Calculated properties

crystal & space group & functional & result \\
\hline
cubic Bi12Pt4Sr & No. 204 & r²SCAN+rVV10 & Pt 5d PDOS per atom integrated over occupied states 9.0; occupied Pt 5d band centre relative to EF -3.70 eV; Bi 6s PDOS per atom integrated over occupied states 1.9; occupied Bi 6s band centre relative to EF -11.14 eV; Bi 6p PDOS per atom integrated over occupied states 3.2; occupied Bi 6p band centre relative to EF -3.15 eV \\
double perovskite BiYSr2O6 & - & r²SCAN & modulus of elasticity in shear 68.5 GPa; elastic modulus 175 GPa; Poisson's ratio 0.28; volumetric mass density 6.37 g/cm^3; bulk modulus under hydrostatic loading 130 GPa; universal anisotropy 0.10 \\